First-principles data

| crystal | space group | system | theory | remark | result | lab value |
|---|---|---|---|---|---|---|
| Ca₂HfO₄ | Pbam, no. 55 | (111) surface | band alignment in G0W0 (on r²SCAN's bands) | - | E_vac − E_VBM at the G0W0 level 6.61 eV; EA (G0W0, most stable surface) 0.33 eV | - |
| MgAl2O4 spinel | Fd-3m | (100) surface | band alignment in G0W0 (on r²SCAN's bands) | - | E_vac − E_VBM at the G0W0 level 8.62 eV; electron affinity χ at the G_0W_0 level -0.18 eV | - |
| scheelite GeO₄Zr | - | (001) surface | band alignment in G0W0 (on r²SCAN's bands) | - | E_vac − E_VBM at the G0W0 level 9.19 eV; EA (G0W0, most stable surface) 2.85 eV | - |
| AgO₆TaW | Ima2, no. 46 | (110) surface | band alignment in G0W0 (on r²SCAN's bands) | a learned potential puts a cut that couldn't be used 0.76 J/m² lower; the crystal distorts in a learned potential | E_vac − E_VBM at the G0W0 level 5.71 eV; EA (G0W0, most stable surface) 1.60 eV | - |
| C₂K₂MgO₆ | R3̄m, no. 166 | (112̄0) surface | band alignment in G0W0 (on r²SCAN's bands) | - | E_vac − E_VBM at the G0W0 level 8.12 eV; electron affinity χ at the G_0W_0 level -0.17 eV | - |
| O₄Sr₂Ti | Pbam, no. 55 | (111) surface, atoms: as cut | G₀W₀@r²SCAN, with the vacuum from r²SCAN | - | E_vac − E_VBM at the G0W0 level 6.54 eV; electron affinity χ at the G_0W_0 level 1.81 eV | - |
| AlBiO₆Te | P312, no. 149 | (112̄2) surface | band alignment in G0W0 (on r²SCAN's bands) | - | E_vac − E_VBM at the G0W0 level 7.80 eV; electron affinity χ at the G_0W_0 level 3.21 eV | - |
| B₃BiCd₄O₁₀ | Cm, no. 8 | (010) surface, atoms: as cut | band alignment in G0W0 (on r²SCAN's bands) | a learned potential puts a cut that couldn't be used 0.59 J/m² lower | E_vac − E_VBM at the G0W0 level 8.65 eV; electron affinity χ at the G_0W_0 level 4.61 eV | - |
| Ba₂FInO₃ | P4/nmm, no. 129 | (001) surface | band alignment in G0W0 (on r²SCAN's bands) | - | E_vac − E_VBM at the G0W0 level 4.70 eV; EA (G0W0, most stable surface) 0.38 eV | - |
| AlBr₄Cs | Pnma, no. 62 | (001) surface | band alignment in G0W0 (on r²SCAN's bands) | about 0.9 eV less on a face of like energy; the crystal distorts in a learned potential | E_vac − E_VBM at the G0W0 level 9.55 eV; EA (G0W0, most stable surface) 2.19 eV | - |
| Aurivillius-phase SrBi2Ta2O9 | Cmc21 | (100) surface | band alignment in G0W0 (on r²SCAN's bands) | - | E_vac − E_VBM at the G0W0 level 8.86 eV; electron affinity χ at the G_0W_0 level 4.74 eV; VBO for holes coming from CdTe (G₀W₀, most stable face) 2.57 eV; G0W0 limiting barrier height from CdTe -0.25 eV; G₀W₀ CBO vs. CdTe at the lowest-energy facet -0.25 eV | SrBi2Ta2O9 (Cmc21): electron affinity 3.4 eV (film, XPS) |
| K2CdSiS4 | C2 | (100) surface | band alignment in G0W0 (on r²SCAN's bands) | the crystal distorts in a learned potential | E_vac − E_VBM at the G0W0 level 7.37 eV; electron affinity χ at the G_0W_0 level 2.86 eV; CBM energy above the H⁺/H₂ redox level at pH 7 (G₀W₀) 1.16 eV; G0W0 driving force for oxygen evolution at pH 7 2.11 eV; limiting driving force for water splitting at pH 7 on the most stable surface (G0W0) 1.16 eV | - |